First-principles data

1. CsVCl3 [P6_3/mmc, #194]: GW (G0W0 from r²SCAN) computed least direct gap 4.60 eV, computed band gap with spin-orbit coupling 4.58 eV, quasiparticle weight at valence top 0.73, quasiparticle weight at conduction bottom 0.73
2. Ti3Rh3Ge2Si [P-62m, #189]: r²SCAN field gradient Vzz (Ti) -0.77 ×10²¹ V/m², field gradient's asymmetry (Ti) 0.93, quadrupole coupling size (Ti) 4.59 MHz, highest NQR line (Ti) 0.892 MHz, field gradient Vzz (Rh) -1.89 ×10²¹ V/m², field gradient's asymmetry (Rh) 0.15
3. CaIr5Zn7 [Imm2, #44]: r²SCAN permittivity at 633 nm (ε1) -2.8, permittivity at 633 nm (ε2) 20
4. CaTl3 [Pm-3m, #221]: r²SCAN interband ε2 (0.5 eV) 131, interband ε2 (0.75 eV) 54, interband ε2 (1 eV) 34, interband ε2 (1.25 eV) 25, interband ε2 (1.5 eV) 16, interband ε2 (2 eV) 6.4
5. C2H5BrN6PbS [P21/c]: r²SCAN shifted to the HSE06 gap + SOC refractive index at long wavelengths 2.00, electronic permittivity 4.01, refractive index at 589 nm 2.08, birefringence at long wavelengths 0.076, birefringence at 589 nm 0.088, Abbe number 17
6. Y6TeSe2S3 [C2/m]: r²SCAN permittivity at 633 nm (ε1) -6.4, permittivity at 633 nm (ε2) 10
7. Rb6PaO6 [R-3, #148]: r²SCAN net spin moment (with spin-orbit coupling) 0.97 μB per formula unit
8. La2ScSbO7 [Imma, #74]: r²SCAN electron effective mass 0.64 electron masses
9. La2Mg4RuPt [Amm2, #38]: r²SCAN volume 23 Å³ per atom
10. TmScIn2Te4 [P2/m, #10]: r²SCAN+rVV10 interband onset 1.26 eV, sunlight absorbed by an opaque piece 62 %, daylight through a 10 nm film 33 %, width of hyperbolic range 0.00 eV, mean interband ε2 from 800 to 2500 nm 0.83
11. AcFe3(BO3)4 [R32, #155]: HSE computed band gap 3.6 eV
12. PbCuPuS3 [P2_1/m, #11]: r²SCAN shifted to the HSE06 gap refractive index at 589 nm (at 4° from c) 3.07, refractive index at 589 nm (along b) 3.33, refractive index at 589 nm (nearly perpendicular to the bc plane) 3.65
13. La3Cr4AmO12 [Pm, #6]: r²SCAN+U formation energy -3.1 eV per atom
14. Ni2RhSb [P4/mmm, #123]: r²SCAN field gradient Vzz (Ni) -4.58 ×10²¹ V/m², field gradient's asymmetry (Ni) 0.23, quadrupole coupling size (Ni) 17.9 MHz, highest NQR line (Ni) 9.05 MHz, field gradient Vzz (Rh) -9.82 ×10²¹ V/m², field gradient's asymmetry (Rh) 0.00
15. Ag7CoF12 [P-1, #2]: r²SCAN+U hole mass (at 13° from c) 2.4 m_e, hole mass (at 25° from the normal to the ac plane) 3.2 m_e, hole mass (at 2° from the normal to the bc plane) 32 m_e
16. VPd6Cu5 [Cmmm, #65]: r²SCAN mean Bader basin volume (V) 9.6 Å³, mean Bader basin volume (Pd) 15.9 Å³, mean Bader basin volume (Cu) 11.2 Å³
17. Rb2PbNpO6 [Fm-3m, #225]: r²SCAN shifted to the HSE06 gap refractive index at long wavelengths 2.24, electronic permittivity 5.04, refractive index at 589 nm 2.38, onset of direct absorption at 1 per μm 2.94 eV, computed onset above band gap 0.49 eV, onset of direct absorption at 10 per μm 3.22 eV
18. CaMg3Br8 [R-3m]: r²SCAN+rVV10 electron mass (in the ab plane) 0.30 m_e, electron mass (along c) 0.38 m_e
19. CeInSn2Br8 [P2/m]: r²SCAN+U electrons per atom (filled shells, Sn 5s) 2.0, band centre from the valence band top (filled shells, Sn 5s) -5.64 eV, electrons per atom (filled shells, Sn 5p) 1.4, electrons per atom (filled shells, Br 4p) 5.4, band centre from the valence band top (filled shells, Br 4p) -2.71 eV
20. SrLa3Ru [Cmmm]: r²SCAN elastic constant (C11) 39.1 GPa, elastic constant (C12) 17.6 GPa, elastic constant (C13) 20.4 GPa, elastic constant (C22) 49.1 GPa, elastic constant (C23) 20.6 GPa, elastic constant (C33) 50.9 GPa
21. Nb2BN [Cmcm]: r²SCAN electrons per atom (filled shells, Nb 4d) 3.8, band centre from the Fermi level (filled shells, Nb 4d) -3.47 eV, electrons per atom (filled shells, B 2p) 2.4, band centre from the Fermi level (filled shells, B 2p) -4.44 eV, electrons per atom (filled shells, N 2p) 4.1, band centre from the Fermi level (filled shells, N 2p) -5.65 eV
22. Rb2Ag2BaI6 [C2/m, #12]: r²SCAN+rVV10 electrons per atom (filled shells, I 5p) 5.7, band centre from the valence band top (filled shells, I 5p) -1.47 eV
23. CuFeAu2O6 [C2/c, #15]: r²SCAN+U hole mass (at 10° from the normal to the bc plane) 2.1 m_e, hole mass (along b) 2.3 m_e, hole mass (at 10° from c) 3.1 m_e
24. Zr4C2BiP [P-6m2, #187]: r²SCAN formation energy -1.0 eV per atom
25. Ti4WPd3 [P4/mmm]: r²SCAN interband ε2 (3 eV) 12, interband ε2 (5 eV) 11
26. Au5Bi [Cmmm, #65]: r²SCAN mean interband ε2 from 800 to 2500 nm 45
27. CaAg3Au2 [C2/m, #12]: r²SCAN width of hyperbolic range 0.00 eV, mean interband ε2 from 800 to 2500 nm 44
28. BaCaAsF [P4/nmm, #129]: r²SCAN+rVV10 distance to the next valence band 0.00 eV
29. CaCu2P4 [Fddd, #70]: r²SCAN interband ε2 (3 eV) 16, interband ε2 (5 eV) 8.5
30. Bi2CuVO7 [P-1, #2]: r²SCAN distance to the next valence band 0.17 eV
31. C16H10AuN6NaS6 [P2_1/c, #14]: r²SCAN+rVV10 mean Bader charge (Na) 0.89 e, mean Bader charge (Au) 0.39 e, mean Bader charge (C) 0.22 e, mean Bader charge (N) -1.38 e, mean Bader charge (H) 0.09 e, mean Bader charge (S) 0.41 e
32. Y2TiPt4Al3 [P-4m2]: r²SCAN field gradient Vzz (Y) 4.91 ×10²¹ V/m², field gradient's asymmetry (Y) 0.39, field gradient Vzz (Ti) 0.36 ×10²¹ V/m², field gradient's asymmetry (Ti) 0.00, quadrupole coupling size (Ti) 2.14 MHz, highest NQR line (Ti) 0.459 MHz